Relaxed structures from a DFT study of the reaction O-H* + Ni(dmap)2 → O-Ni(dmap)* + Hdmap (first ligand exchange; dmap = 1-dimethylamino-2-propoxo) on α-cristobalite SiO2(101) with 4.9 single silanols per nm²

They can include metastable forms and reference structures, such as a clean host or a free molecule. Learned potentials proposed many of the starting structures, and made any amorphous part.

A slab (C5H27NNiO65Si32), relaxed in r2SCAN+rVV10 with the first 40 atoms held:
131
Lattice="12.8567 0 0 -2.0524 12.6918 0 0 0 27.5" pbc="T T F"
H 7.08 2.814 6
H 3.353 5.987 6
H -0.375 9.16 6
H 8.755 12.333 6
H 1.73 0.184 6.474
H 10.859 3.357 6.474
H 7.132 6.53 6.474
H 3.405 9.703 6.474
O 5.86 1.102 7.332
O 2.133 4.275 7.332
O 11.262 7.448 7.332
O 7.535 10.621 7.332
Si 6.589 2.542 7.355
Si 2.862 5.715 7.355
Si -0.866 8.888 7.355
Si 8.264 12.061 7.355
Si 2.254 0.295 7.843
O 9.267 0.518 7.773
Si 11.383 3.467 7.843
O 5.539 3.691 7.773
Si 7.656 6.64 7.843
O 1.812 6.864 7.773
Si 3.929 9.813 7.843
O 10.941 10.037 7.773
O 0 2.816 7.898
O 9.129 5.989 7.898
O 5.402 9.162 7.898
O 1.675 12.335 7.898
Si 5.232 0.017 8.345
O 2.383 1.84 8.29
Si 1.505 3.19 8.345
O 11.512 5.013 8.29
Si 10.634 6.363 8.345
O 7.785 8.186 8.29
Si 6.907 9.536 8.345
O 4.058 11.358 8.29
O 7.806 2.577 8.414
O 4.078 5.75 8.414
O 0.351 8.923 8.414
O 9.481 12.096 8.414
Si 10.774 11.237 8.848
Si 9.105 1.72 8.857
O 10.407 2.676 8.862
Si 5.375 4.894 8.853
O 6.681 5.844 8.864
Si 1.652 8.07 8.852
O 2.955 9.022 8.863
O -0.773 12.184 8.866
O 5.311 0.623 9.835
O 1.515 3.812 9.836
O 10.657 6.968 9.841
O 6.957 10.167 9.821
O 10.524 10.651 10.332
O 8.919 1.166 10.364
O 5.139 4.354 10.355
O 1.457 7.559 10.372
O 0.019 2.175 11.249
O 1.683 11.738 11.228
Si 4.6 0.424 11.26
Si 0.854 3.567 11.288
O 9.143 5.366 11.303
Si 9.995 6.745 11.292
O 5.471 8.526 11.252
Si 6.275 9.934 11.253
O 3.636 1.678 11.514
O 5.27 11.162 11.536
O -0.124 4.807 11.633
O 9.008 7.986 11.601
Si 9.361 1.37 11.911
Si 5.602 4.53 11.894
Si 1.92 7.767 11.909
Si 11.017 10.864 11.855
O -0.364 10.225 12.022
O 7.07 3.887 12.081
O 3.391 7.157 12.143
O 10.829 0.76 12.178
O -1.701 12.427 12.219
O 9.442 2.93 12.323
O 5.735 6.091 12.323
O 2.024 9.337 12.343
Si 1.141 10.688 12.319
O 5.711 0.337 12.443
Si 12.386 1.119 12.383
O 1.995 3.509 12.425
Si 8.598 4.304 12.404
O 11.142 6.716 12.428
Si 4.947 7.496 12.396
O 7.422 9.94 12.391
O 8.299 0.577 12.84
Si 3.338 2.665 12.78
O 4.558 3.755 12.848
Si -0.345 5.923 12.793
O 0.865 6.997 12.847
Si 8.746 9.086 12.761
Si 5.03 12.204 12.753
O 10.012 10.088 12.856
O 1.251 11.458 13.788
O -0.221 1.749 13.862
O 8.775 4.894 13.906
O 5.267 8.144 13.861
H 8.781 5.846 14.047
H 5.058 9.082 13.991
H 0.707 1.827 14.125
O 3.117 1.827 14.113
O 4.894 11.342 14.113
O 8.494 8.325 14.179
H 11.982 4.411 14.343
O -0.423 5.255 14.262
H 7.559 8.263 14.414
H 1.582 10.907 14.525
H 4.097 11.462 14.708
Ni 4.057 0.409 14.846
H 6.347 2.325 14.815
H 4.965 3.381 15.144
C 5.666 2.682 15.587
O 2.812 11.654 15.661
N 4.926 1.54 16.163
H 6.797 0.609 16.306
H 6.24 3.179 16.376
H 3.159 2.618 16.473
H 5.122 10.924 16.83
C 5.879 0.658 16.899
C 3.237 11.958 16.978
C 3.871 2.049 17.065
H 3.788 9.937 17.446
H 3.36 1.215 17.543
C 4.237 10.929 17.469
H 2.363 11.957 17.648
H 4.32 2.688 17.834
H 6.113 1.1 17.874
H 4.545 11.144 18.494

A slab (C5H27NNiO65Si32, net moment 2 μB), relaxed in r2SCAN+rVV10 with the first 40 atoms held:
131
Lattice="12.8567 0 0 -2.0524 12.6918 0 0 0 27.5" pbc="T T F"
H 7.08 2.814 6
H 3.353 5.987 6
H -0.375 9.16 6
H 8.755 12.333 6
H 1.73 0.184 6.474
H 10.859 3.357 6.474
H 7.132 6.53 6.474
H 3.405 9.703 6.474
O 5.86 1.102 7.332
O 2.133 4.275 7.332
O 11.262 7.448 7.332
O 7.535 10.621 7.332
Si 6.589 2.542 7.355
Si 2.862 5.715 7.355
Si -0.866 8.888 7.355
Si 8.264 12.061 7.355
Si 2.254 0.295 7.843
O 9.267 0.518 7.773
Si 11.383 3.467 7.843
O 5.539 3.691 7.773
Si 7.656 6.64 7.843
O 1.812 6.864 7.773
Si 3.929 9.813 7.843
O 10.941 10.037 7.773
O 0 2.816 7.898
O 9.129 5.989 7.898
O 5.402 9.162 7.898
O 1.675 12.335 7.898
Si 5.232 0.017 8.345
O 2.383 1.84 8.29
Si 1.505 3.19 8.345
O 11.512 5.013 8.29
Si 10.634 6.363 8.345
O 7.785 8.186 8.29
Si 6.907 9.536 8.345
O 4.058 11.358 8.29
O 7.806 2.577 8.414
O 4.078 5.75 8.414
O 0.351 8.923 8.414
O 9.481 12.096 8.414
Si 5.377 4.896 8.849
Si 10.775 11.236 8.85
Si 9.105 1.72 8.856
O 10.407 2.675 8.864
O 6.682 5.846 8.863
Si 1.651 8.069 8.85
O 2.954 9.022 8.863
O -0.774 12.186 8.865
O 5.29 0.618 9.842
O 1.512 3.803 9.841
O 10.657 6.976 9.836
O 6.969 10.174 9.816
O 10.538 10.65 10.336
O 8.905 1.166 10.361
O 5.158 4.357 10.351
O 1.457 7.53 10.359
O 5.462 8.546 11.235
Si 6.279 9.945 11.244
Si 4.587 0.427 11.276
O 0.027 2.167 11.266
Si 0.853 3.564 11.298
O 9.163 5.359 11.297
Si 9.999 6.75 11.287
O 1.674 11.741 11.258
O 5.277 11.178 11.516
O 3.646 1.693 11.556
O -0.132 4.801 11.64
O 8.999 7.979 11.601
Si 9.362 1.36 11.904
Si 5.628 4.56 11.884
Si 1.937 7.738 11.89
Si 11.032 10.855 11.862
O -0.353 10.212 12.039
O 10.825 0.732 12.145
O 7.087 3.9 12.093
O 3.41 7.126 12.113
O -1.697 12.418 12.232
O 9.454 2.918 12.321
O 5.782 6.123 12.296
O 2.047 9.309 12.303
Si 1.161 10.658 12.34
Si 12.376 1.104 12.386
O 1.991 3.515 12.439
Si 8.623 4.299 12.4
O 11.152 6.732 12.417
Si 4.955 7.506 12.375
O 7.42 9.943 12.387
O 5.71 0.342 12.455
Si 5.03 12.203 12.741
O 8.298 0.577 12.845
Si 3.36 2.718 12.798
O 4.563 3.822 12.839
Si -0.344 5.928 12.791
O 0.891 6.971 12.842
Si 8.744 9.085 12.757
O 10.015 10.078 12.853
O 5.255 8.156 13.843
O 1.312 11.391 13.805
O 12.558 1.725 13.875
O 8.838 4.886 13.901
H 8.762 5.836 14.048
H 5.042 9.093 13.97
O 4.886 11.311 14.085
H 0.606 1.909 14.158
O 3.222 1.931 14.168
O 8.483 8.326 14.175
O -0.443 5.283 14.27
H 11.745 4.607 14.411
H 7.547 8.277 14.411
H 1.635 10.872 14.555
H 6.773 2.35 14.68
H 4.129 11.478 14.709
Ni 4.238 0.584 14.9
H 5.485 3.512 15.025
C 6.172 2.798 15.472
O 2.907 11.815 15.776
H 7.153 0.617 16.132
N 5.402 1.752 16.164
H 6.837 3.315 16.173
H 3.779 2.998 16.596
H 5.299 10.927 16.688
C 6.31 0.779 16.811
C 3.542 12.139 17.003
C 4.484 2.367 17.134
C 4.503 11.044 17.425
H 3.97 10.097 17.514
H 3.93 1.593 17.664
H 6.701 1.185 17.753
H 2.766 12.243 17.775
H 5.041 2.969 17.862
H 4.956 11.276 18.391

A slab (C5H27NNiO65Si32), relaxed in r2SCAN+rVV10 with the first 40 atoms held:
131
Lattice="12.8567 0 0 -2.0524 12.6918 0 0 0 27.5" pbc="T T F"
H 7.08 2.814 6
H 3.353 5.987 6
H -0.375 9.16 6
H 8.755 12.333 6
H 1.73 0.184 6.474
H 10.859 3.357 6.474
H 7.132 6.53 6.474
H 3.405 9.703 6.474
O 5.86 1.102 7.332
O 2.133 4.275 7.332
O 11.262 7.448 7.332
O 7.535 10.621 7.332
Si 6.589 2.542 7.355
Si 2.862 5.715 7.355
Si -0.866 8.888 7.355
Si 8.264 12.061 7.355
Si 2.254 0.295 7.843
O 9.267 0.518 7.773
Si 11.383 3.467 7.843
O 5.539 3.691 7.773
Si 7.656 6.64 7.843
O 1.812 6.864 7.773
Si 3.929 9.813 7.843
O 10.941 10.037 7.773
O 0 2.816 7.898
O 9.129 5.989 7.898
O 5.402 9.162 7.898
O 1.675 12.335 7.898
Si 5.232 0.017 8.345
O 2.383 1.84 8.29
Si 1.505 3.19 8.345
O 11.512 5.013 8.29
Si 10.634 6.363 8.345
O 7.785 8.186 8.29
Si 6.907 9.536 8.345
O 4.058 11.358 8.29
O 7.806 2.577 8.414
O 4.078 5.75 8.414
O 0.351 8.923 8.414
O 9.481 12.096 8.414
Si 9.1 1.719 8.85
Si 5.379 4.892 8.849
O 10.406 2.67 8.863
O 6.68 5.849 8.864
Si 1.648 8.068 8.863
O 2.958 9.012 8.863
Si 10.78 11.243 8.851
O -0.772 12.193 8.863
O 5.33 0.65 9.81
O 10.662 6.996 9.828
O 6.888 10.153 9.842
O 1.56 3.783 9.852
O 8.857 1.151 10.341
O 5.191 4.308 10.344
O 1.425 7.547 10.379
O 10.572 10.709 10.362
Si 4.607 0.366 11.21
O -0.004 2.141 11.183
O 9.172 5.341 11.223
O 1.814 11.627 11.183
Si 0.859 3.503 11.277
Si 9.99 6.741 11.266
O 5.469 8.519 11.339
Si 6.251 9.938 11.31
O 3.55 1.578 11.415
O -0.082 4.765 11.618
O 8.997 7.964 11.614
O 5.249 11.157 11.671
Si 9.358 1.353 11.865
Si 5.644 4.507 11.883
Si 1.887 7.741 11.925
Si 11.067 10.922 11.888
O 10.812 0.69 12.044
O 3.351 7.092 12.119
O -0.312 10.332 12.102
O 9.51 2.921 12.238
O 7.121 3.922 12.156
O 5.703 6.062 12.29
O -1.714 12.475 12.342
O 5.731 0.476 12.37
Si 12.324 1.152 12.368
Si 8.674 4.296 12.365
O 11.144 6.705 12.398
Si 4.888 7.456 12.425
O 1.999 9.283 12.382
O 7.445 9.943 12.406
Si 1.237 10.722 12.427
O 1.976 3.37 12.465
Si 3.376 2.604 12.642
O 4.594 3.65 12.787
Si -0.375 5.869 12.765
Si 8.773 9.091 12.756
O 10.033 10.107 12.84
Si 4.998 12.31 12.79
O 8.32 0.613 12.858
O 0.846 6.924 12.869
O 12.453 1.942 13.766
O 8.913 4.983 13.827
O 1.509 11.497 13.797
O 5.008 8.055 13.925
O 3.39 1.637 14.012
H 4.303 1.351 14.174
H -0.467 4.16 14.193
H 9.824 4.953 14.15
O -0.699 5.101 14.164
H 8.676 7.426 14.242
H 5.864 8.377 14.225
O 8.527 8.377 14.198
O 4.733 11.696 14.265
H 3.834 11.355 14.373
H 0.263 1.614 14.462
H -1.216 9.942 14.552
Ni 0.387 12.674 14.701
H 0.478 9.547 14.94
C -0.46 9.931 15.331
O 1.281 1.132 15.511
H 10.553 11.642 15.642
N -0.255 11.298 15.856
H 11.484 1.1 16.114
H -0.802 9.291 16.151
H 1.706 10.854 16.449
C -1.545 11.805 16.412
C 0.658 0.597 16.66
C 12.185 1.276 16.931
C 0.793 11.23 16.905
H 12.335 2.352 17.029
H -1.813 11.225 17.304
H 0.975 12.217 17.324
H 1.311 0.76 17.534
H 0.469 10.548 17.699
H 11.745 0.906 17.86

A slab (C5H27NNiO65Si32), relaxed in r2SCAN+rVV10 with the first 40 atoms held:
131
Lattice="12.8567 0 0 -2.0524 12.6918 0 0 0 27.5" pbc="T T F"
H 7.08 2.814 6
H 3.353 5.987 6
H -0.375 9.16 6
H 8.755 12.333 6
H 1.73 0.184 6.474
H 10.859 3.357 6.474
H 7.132 6.53 6.474
H 3.405 9.703 6.474
O 5.86 1.102 7.332
O 2.133 4.275 7.332
O 11.262 7.448 7.332
O 7.535 10.621 7.332
Si 6.589 2.542 7.355
Si 2.862 5.715 7.355
Si -0.866 8.888 7.355
Si 8.264 12.061 7.355
Si 2.254 0.295 7.843
O 9.267 0.518 7.773
Si 11.383 3.467 7.843
O 5.539 3.691 7.773
Si 7.656 6.64 7.843
O 1.812 6.864 7.773
Si 3.929 9.813 7.843
O 10.941 10.037 7.773
O 0 2.816 7.898
O 9.129 5.989 7.898
O 5.402 9.162 7.898
O 1.675 12.335 7.898
Si 5.232 0.017 8.345
O 2.383 1.84 8.29
Si 1.505 3.19 8.345
O 11.512 5.013 8.29
Si 10.634 6.363 8.345
O 7.785 8.186 8.29
Si 6.907 9.536 8.345
O 4.058 11.358 8.29
O 7.806 2.577 8.414
O 4.078 5.75 8.414
O 0.351 8.923 8.414
O 9.481 12.096 8.414
Si 10.782 11.244 8.847
Si 9.099 1.716 8.854
O 10.406 2.669 8.865
Si 5.377 4.891 8.854
O 6.681 5.845 8.866
Si 1.648 8.067 8.857
O 2.958 9.011 8.864
O -0.772 12.196 8.864
O 5.287 0.688 9.799
O 1.563 3.809 9.834
O 10.642 6.978 9.841
O 6.937 10.147 9.838
O 8.87 1.131 10.344
O 5.172 4.329 10.358
O 1.417 7.536 10.367
O 10.593 10.706 10.359
Si 4.653 0.339 11.23
O 0.06 2.139 11.194
O 1.912 11.572 11.154
Si 0.885 3.527 11.265
O 9.238 5.305 11.304
Si 10.021 6.724 11.309
O 5.544 8.46 11.306
Si 6.318 9.886 11.301
O 3.551 1.476 11.569
O -0.096 4.754 11.613
O 9.024 7.936 11.689
O 5.286 11.076 11.654
Si 9.392 1.298 11.868
Si 5.658 4.473 11.897
Si 1.935 7.699 11.895
Si -1.725 10.911 11.869
O 10.87 0.67 12.012
O 3.407 7.054 12.024
O 7.137 3.871 12.092
O -0.243 10.317 12.054
O 5.831 0.449 12.322
O 9.512 2.858 12.269
O -1.644 12.463 12.332
Si 12.379 1.13 12.351
O 2.037 3.462 12.411
Si 8.677 4.237 12.395
O 5.727 6.015 12.372
O 11.207 6.722 12.41
Si 4.934 7.421 12.396
O 2.064 9.234 12.378
O 7.498 9.916 12.406
Si 1.31 10.678 12.387
Si 3.373 2.603 12.696
O 4.629 3.605 12.812
Si -0.331 5.86 12.772
Si 8.842 9.104 12.802
O 10.115 10.104 12.838
Si 5.041 12.233 12.766
O 8.4 0.488 12.863
O 0.921 6.882 12.865
O 12.503 1.904 13.767
O 1.582 11.461 13.753
O 8.803 4.858 13.89
O 5.128 8.035 13.89
H 4.928 8.967 14.032
O 3.163 1.74 14.102
H -0.476 4.14 14.177
O -0.609 5.099 14.183
H 9.691 5.053 14.21
O 4.661 11.534 14.188
O 8.742 8.517 14.309
H 3.696 11.527 14.31
H 0.243 1.522 14.474
H 7.998 7.938 14.498
H -1.096 9.766 14.506
Ni 0.429 12.556 14.703
H 2.647 2.168 14.806
H 0.607 9.41 14.885
C -0.342 9.752 15.288
O 1.299 0.97 15.58
H 10.635 11.425 15.599
N -0.177 11.106 15.855
H 11.498 0.83 16.108
H -0.668 9.071 16.081
C -1.484 11.578 16.391
H 1.785 10.7 16.464
C 0.669 0.368 16.697
C 0.854 11.042 16.913
C 12.166 0.989 16.957
H 12.273 2.064 17.112
H -1.771 10.971 17.259
H 1.01 12.024 17.354
H 1.297 0.52 17.589
H 0.543 10.336 17.692
H 11.707 0.558 17.849

A slab (C5H27NNiO65Si32, net moment 2 μB), relaxed in r2SCAN+rVV10 with the first 40 atoms held:
131
Lattice="12.8567 0 0 -2.0524 12.6918 0 0 0 27.5" pbc="T T F"
H 7.08 2.814 6
H 3.353 5.987 6
H -0.375 9.16 6
H 8.755 12.333 6
H 1.73 0.184 6.474
H 10.859 3.357 6.474
H 7.132 6.53 6.474
H 3.405 9.703 6.474
O 5.86 1.102 7.332
O 2.133 4.275 7.332
O 11.262 7.448 7.332
O 7.535 10.621 7.332
Si 6.589 2.542 7.355
Si 2.862 5.715 7.355
Si -0.866 8.888 7.355
Si 8.264 12.061 7.355
Si 2.254 0.295 7.843
O 9.267 0.518 7.773
Si 11.383 3.467 7.843
O 5.539 3.691 7.773
Si 7.656 6.64 7.843
O 1.812 6.864 7.773
Si 3.929 9.813 7.843
O 10.941 10.037 7.773
O 0 2.816 7.898
O 9.129 5.989 7.898
O 5.402 9.162 7.898
O 1.675 12.335 7.898
Si 5.232 0.017 8.345
O 2.383 1.84 8.29
Si 1.505 3.19 8.345
O 11.512 5.013 8.29
Si 10.634 6.363 8.345
O 7.785 8.186 8.29
Si 6.907 9.536 8.345
O 4.058 11.358 8.29
O 7.806 2.577 8.414
O 4.078 5.75 8.414
O 0.351 8.923 8.414
O 9.481 12.096 8.414
Si 10.781 11.244 8.848
Si 9.1 1.717 8.853
O 10.407 2.669 8.865
Si 5.377 4.891 8.855
O 6.681 5.846 8.866
Si 1.648 8.066 8.855
O 2.957 9.012 8.864
O -0.771 12.194 8.864
O 5.268 0.681 9.809
O 1.569 3.821 9.826
O 10.647 6.979 9.84
O 6.945 10.146 9.837
O 8.875 1.13 10.342
O 5.176 4.326 10.357
O 1.419 7.517 10.358
O 10.583 10.707 10.358
O 0.1 2.12 11.172
O 1.907 11.567 11.169
Si 4.651 0.334 11.253
Si 0.898 3.526 11.257
O 9.252 5.296 11.297
Si 10.03 6.717 11.307
O 5.55 8.454 11.297
Si 6.327 9.877 11.299
O 3.564 1.471 11.637
O -0.112 4.731 11.604
O 9.029 7.924 11.69
O 5.297 11.067 11.652
Si 9.412 1.295 11.861
Si 5.671 4.471 11.893
Si 1.945 7.669 11.883
Si -1.727 10.894 11.867
O 10.893 0.67 11.991
O 3.421 7.032 12.008
O -0.249 10.279 12.028
O 7.15 3.863 12.079
O 5.84 0.42 12.339
Si 12.404 1.123 12.331
O 9.528 2.853 12.269
O -1.631 12.445 12.34
O 2.053 3.493 12.396
Si 8.689 4.231 12.388
O 5.753 6.016 12.36
O 11.217 6.716 12.408
Si 4.944 7.411 12.386
O 2.071 9.208 12.357
O 7.504 9.902 12.408
Si 1.301 10.639 12.372
Si 3.374 2.629 12.737
O 4.645 3.619 12.819
Si -0.328 5.84 12.764
Si 8.847 9.089 12.805
O 10.118 10.091 12.844
Si 5.067 12.222 12.766
O 8.425 0.481 12.855
O 0.936 6.848 12.853
O 12.538 1.924 13.733
O 1.521 11.404 13.754
O 8.811 4.856 13.882
O 5.127 8.025 13.881
H 4.95 8.962 14.021
O 3.131 1.837 14.166
H -0.48 4.118 14.159
H 9.698 5.041 14.208
O -0.608 5.078 14.175
O 4.733 11.521 14.2
O 8.747 8.498 14.31
H 3.779 11.508 14.368
H 0.185 1.473 14.471
H 8.019 7.896 14.493
H -0.935 9.453 14.506
H 2.559 2.271 14.81
Ni 0.353 12.391 14.774
H 0.723 9.214 15.097
C -0.294 9.474 15.386
H 10.56 11.012 15.414
H 11.242 0.327 15.616
O 1.088 0.712 15.558
N -0.304 10.822 15.976
H -0.667 8.74 16.109
C -1.685 11.242 16.292
C 0.316 0.051 16.551
C 11.738 0.548 16.563
H 11.711 1.626 16.721
H 1.568 10.549 16.873
H 10.778 10.669 17.142
C 0.56 10.841 17.165
H 11.175 0.068 17.366
H 0.767 0.272 17.531
H 0.593 11.842 17.594
H 0.191 10.14 17.924

A slab (C5H27NNiO65Si32), relaxed in r2SCAN+rVV10 with the first 40 atoms held:
131
Lattice="12.8567 0 0 -2.0524 12.6918 0 0 0 27.5" pbc="T T F"
H 7.08 2.814 6
H 3.353 5.987 6
H -0.375 9.16 6
H 8.755 12.333 6
H 1.73 0.184 6.474
H 10.859 3.357 6.474
H 7.132 6.53 6.474
H 3.405 9.703 6.474
O 5.86 1.102 7.332
O 2.133 4.275 7.332
O 11.262 7.448 7.332
O 7.535 10.621 7.332
Si 6.589 2.542 7.355
Si 2.862 5.715 7.355
Si -0.866 8.888 7.355
Si 8.264 12.061 7.355
Si 2.254 0.294 7.843
O 9.266 0.518 7.774
Si 11.383 3.467 7.843
O 5.539 3.691 7.774
Si 7.656 6.64 7.843
O 1.812 6.864 7.774
Si 3.929 9.813 7.843
O 10.942 10.037 7.774
O 0 2.816 7.898
O 9.129 5.989 7.898
O 5.402 9.162 7.898
O 1.675 12.335 7.898
Si 5.232 0.017 8.345
O 2.383 1.84 8.29
Si 1.505 3.19 8.345
O 11.512 5.013 8.29
Si 10.634 6.363 8.345
O 7.785 8.186 8.29
Si 6.907 9.536 8.345
O 4.058 11.358 8.29
O 7.806 2.577 8.414
O 4.078 5.75 8.414
O 0.351 8.923 8.414
O 9.48 12.096 8.414
Si 10.782 11.244 8.848
Si 9.099 1.716 8.855
O 10.406 2.669 8.865
Si 5.376 4.892 8.855
O 6.681 5.845 8.866
Si 1.648 8.068 8.858
O 2.959 9.011 8.864
O -0.772 12.196 8.864
O 5.292 0.686 9.799
O 1.562 3.808 9.835
O 10.643 6.978 9.84
O 6.935 10.147 9.838
O 8.868 1.133 10.346
O 5.17 4.33 10.359
O 1.416 7.545 10.371
O 10.595 10.703 10.358
Si 4.652 0.34 11.228
O 0.047 2.148 11.196
O 1.91 11.574 11.157
Si 0.881 3.53 11.265
O 9.231 5.312 11.301
Si 10.018 6.728 11.306
O 5.539 8.466 11.31
Si 6.315 9.891 11.302
O 3.549 1.48 11.553
O -0.092 4.763 11.613
O 9.023 7.944 11.681
O 5.286 11.084 11.653
Si 9.387 1.304 11.871
Si 5.652 4.476 11.898
Si 1.93 7.71 11.901
Si -1.729 10.915 11.87
O 10.863 0.676 12.018
O 3.401 7.063 12.03
O 7.132 3.877 12.097
O -0.246 10.326 12.064
O 5.827 0.455 12.323
O 9.507 2.865 12.268
O -1.65 12.47 12.321
Si 12.372 1.134 12.352
O 2.032 3.456 12.413
Si 8.673 4.245 12.395
O 5.719 6.018 12.373
O 11.201 6.724 12.41
Si 4.929 7.426 12.401
O 2.058 9.244 12.388
O 7.496 9.919 12.407
Si 1.306 10.69 12.397
Si 3.371 2.598 12.685
O 4.622 3.605 12.811
Si -0.334 5.867 12.772
Si 8.841 9.107 12.799
O 10.111 10.11 12.839
Si 5.037 12.239 12.767
O 8.394 0.497 12.867
O 0.914 6.892 12.868
O 12.5 1.901 13.772
O 1.59 11.478 13.76
O 8.802 4.868 13.888
O 5.126 8.037 13.896
H 4.936 8.971 14.039
O 3.17 1.722 14.088
H -0.479 4.145 14.177
O -0.612 5.104 14.183
H 9.69 5.063 14.208
O 4.654 11.538 14.187
O 8.742 8.509 14.302
H 3.688 11.531 14.304
H 0.256 1.528 14.47
H 8.005 7.919 14.485
H -1.089 9.829 14.508
Ni 0.447 12.588 14.699
H 2.669 2.152 14.804
H 0.615 9.452 14.872
C -0.325 9.814 15.279
O 1.337 1.013 15.576
H 10.664 11.484 15.647
N -0.135 11.173 15.834
H -0.651 9.15 16.088
H 11.557 0.902 16.172
H 1.841 10.757 16.392
C -1.43 11.64 16.415
C 0.736 0.427 16.717
C 0.926 11.101 16.868
C 12.245 1.061 17.004
H 12.364 2.135 17.15
H -1.68 11.028 17.29
H 1.094 12.081 17.308
H 1.388 0.579 17.591
H 0.627 10.392 17.649
H 11.805 0.64 17.91

A slab (C5H27NNiO65Si32), relaxed in r2SCAN+rVV10 with the first 40 atoms held:
131
Lattice="12.8567 0 0 -2.0524 12.6918 0 0 0 27.5" pbc="T T F"
H 7.08 2.814 6
H 3.353 5.987 6
H -0.375 9.16 6
H 8.755 12.333 6
H 1.73 0.184 6.474
H 10.859 3.357 6.474
H 7.132 6.53 6.474
H 3.405 9.703 6.474
O 5.86 1.102 7.332
O 2.133 4.275 7.332
O 11.262 7.448 7.332
O 7.535 10.621 7.332
Si 6.589 2.542 7.355
Si 2.862 5.715 7.355
Si -0.866 8.888 7.355
Si 8.264 12.061 7.355
Si 2.254 0.294 7.843
O 9.266 0.518 7.774
Si 11.383 3.467 7.843
O 5.539 3.691 7.774
Si 7.656 6.64 7.843
O 1.812 6.864 7.774
Si 3.929 9.813 7.843
O 10.942 10.037 7.774
O 0 2.816 7.898
O 9.129 5.989 7.898
O 5.402 9.162 7.898
O 1.675 12.335 7.898
Si 5.232 0.017 8.345
O 2.383 1.84 8.29
Si 1.505 3.19 8.345
O 11.512 5.013 8.29
Si 10.634 6.363 8.345
O 7.785 8.186 8.29
Si 6.907 9.536 8.345
O 4.058 11.358 8.29
O 7.806 2.577 8.414
O 4.078 5.75 8.414
O 0.351 8.923 8.414
O 9.48 12.096 8.414
Si 10.782 11.244 8.849
Si 9.099 1.716 8.855
O 10.406 2.669 8.865
Si 5.376 4.892 8.855
O 6.681 5.846 8.866
Si 1.648 8.068 8.858
O 2.958 9.011 8.864
O -0.772 12.196 8.864
O 5.288 0.685 9.8
O 1.562 3.809 9.834
O 10.644 6.979 9.84
O 6.937 10.148 9.837
O 8.869 1.132 10.345
O 5.172 4.33 10.358
O 1.417 7.538 10.369
O 10.594 10.708 10.361
Si 4.651 0.34 11.232
O 0.06 2.14 11.195
O 1.906 11.575 11.16
Si 0.884 3.529 11.265
O 9.236 5.308 11.3
Si 10.02 6.726 11.306
O 5.538 8.465 11.306
Si 6.315 9.889 11.3
O 3.552 1.482 11.566
O -0.099 4.756 11.612
O 9.022 7.94 11.68
O 5.287 11.082 11.651
Si 9.391 1.302 11.869
Si 5.657 4.477 11.897
Si 1.932 7.701 11.897
Si -1.729 10.912 11.874
O 10.868 0.674 12.013
O 3.404 7.056 12.027
O 7.136 3.875 12.093
O -0.248 10.318 12.064
O 5.828 0.449 12.326
O 9.511 2.862 12.268
O -1.647 12.465 12.336
Si 12.377 1.132 12.352
O 2.036 3.465 12.41
Si 8.677 4.242 12.394
O 5.727 6.02 12.368
O 11.204 6.724 12.409
Si 4.932 7.424 12.397
O 2.06 9.237 12.381
O 7.495 9.915 12.406
Si 1.306 10.68 12.395
Si 3.372 2.607 12.693
O 4.627 3.611 12.812
Si -0.334 5.861 12.771
Si 8.839 9.102 12.799
O 10.109 10.105 12.84
Si 5.041 12.236 12.766
O 8.399 0.494 12.865
O 0.918 6.882 12.864
O 12.499 1.907 13.768
O 1.58 11.462 13.761
O 8.805 4.866 13.887
O 5.127 8.036 13.892
H 4.938 8.97 14.035
O 3.163 1.743 14.098
H -0.483 4.14 14.174
O -0.615 5.099 14.181
H 9.693 5.059 14.208
O 4.666 11.534 14.188
O 8.737 8.501 14.3
H 3.702 11.523 14.312
H 0.242 1.528 14.474
H 8 7.912 14.482
H -1.101 9.783 14.532
Ni 0.431 12.564 14.705
H 2.647 2.169 14.803
H 0.604 9.42 14.9
C -0.341 9.77 15.308
O 1.307 0.985 15.579
H 10.641 11.434 15.65
N -0.164 11.127 15.866
H 11.516 0.849 16.136
H -0.663 9.096 16.108
H 1.808 10.724 16.445
C -1.461 11.602 16.423
C 0.692 0.395 16.71
C 0.885 11.067 16.908
C 12.191 1.017 16.978
H 12.296 2.092 17.124
H -1.725 11.008 17.307
H 1.045 12.05 17.345
H 1.33 0.56 17.592
H 0.586 10.362 17.693
H 11.741 0.591 17.877
